| formula | symmetry | system | functional | remark | result |
|---|---|---|---|---|---|
| ZnO | P6₃mc, no. 186 | Co substituting for Zn at the I1 intrinsic stacking fault on (0001), in the q = 0 charge state | DFT (r2SCAN) | - | magnetic moment of the cobalt atom on the lattice site closest to the fault 2.61 μ_B; μ(Co) far from the fault 2.61 μ_B |
| Pt | Fm3̄m, no. 225 | Co_Pt at the unstable stacking fault along the 1/6[112̄] slip path on (111) | DFT (r2SCAN) | this method probably overstates the magnetism | magnetic moment of the cobalt atom on the lattice site closest to the fault 2.34 μ_B; μ(Co) far from the fault 2.31 μ_B |
| Ti3SiC2 | P63/mmc | Co on Si's site | RPBE on r²SCAN geometries | - | Co site moment, m(Co) 0.0 μ_B |
| Mo | Im-3m | solute Co on the (110) surface, unreconstructed, with the step along [1-11], on the vicinal (5 4 -1) surface with terraces 11.5 Å wide, one Co per 8.1 Å of step, with Co attached to the step as an adatom | DFT-PBEsol | - | Co site moment, m(Co) 0.7 μ_B |
| Ti | P6₃/mmc, no. 194 | vacancy-mediated Co diffusion, substitutional on the Ti site, paired with V_Ti | DFT (r2SCAN) | - | Co magnetic moment at the saddle point 1.59 μ_B; transition-state relaxation volume -11.8 Å^3; nearest cobalt-titanium distance at the transition state 2.31 Å |
| TaSi₂ | P6₂22, no. 180 | Co-for-Ta substitution (Co_Ta) | optB86b-vdW on r²SCAN geometries | - | Co site moment, m(Co) 0.0 μ_B |
| Ir | Fm3̄m, no. 225 | substitutional Co (Co_Ir) | optB86b-vdW on r²SCAN geometries | - | Co site moment, m(Co) 0.83 μ_B |
| Ti₂N | P4₂/mnm, no. 136 | Co-for-Ti substitution (Co_Ti) | PBEsol on r²SCAN geometries | - | Co site moment, m(Co) 0.0 μ_B |
| Ta₂N | P3̄1m, no. 162 | vacancy-mediated Co diffusion, substitutional on the Ta site, paired with V_Ta | RPBE on r²SCAN geometries | - | Co magnetic moment at the saddle point 0.76 μ_B |
| Os | P63/mmc | Co on Os's site | PBEsol on r²SCAN geometries | - | Co site moment, m(Co) 0.0 μ_B |
| V₂AlC | P6₃/mmc, no. 194 | Coᵢ migration | DFT (r2SCAN) | - | magnetic moment of Co in the lowest-energy state 0.56 μ_B; relaxation volume in the lowest-energy state 10.5 Å^3; d_min(Co-Al) in the lowest-energy configuration 2.11 Å; d_min(Co-V) in the lowest-energy configuration 2.68 Å |
| Al₃Sc | Pm3̄m, no. 221 | vacancy-mediated Co diffusion, substitutional on the Al site, paired with V_Al | RPBE on r²SCAN geometries | - | Co magnetic moment at the saddle point 0.77 μ_B |
| NbN | P6̄m2, no. 187 | vacancy-mediated Co diffusion, substitutional on the Nb site, paired with V_Nb | RPBE on r²SCAN geometries | - | magnetic moment of Co in the lowest-energy state 0.0 μ_B |
| Ti₂AlN | P6₃/mmc, no. 194 | Co-for-Ti substitution (Co_Ti) | optB86b-vdW on r²SCAN geometries | - | Co site moment, m(Co) 0.77 μ_B |
| W2C | P-31m | Co migration by the vacancy mechanism, on W's site, paired with a vacancy of W | HSE06 on r²SCAN geometries | a hybrid on so coarse a k-mesh is unreliable in a metal | Co magnetic moment at the saddle point 1.85 μ_B |
| Ta2AlC | P63/mmc | Co on C's site | DFT (r2SCAN) | - | Co site moment, m(Co) 0.0 μ_B; relaxation volume 13.3 Å^3; nearest Co–Ta separation 2.28 Å |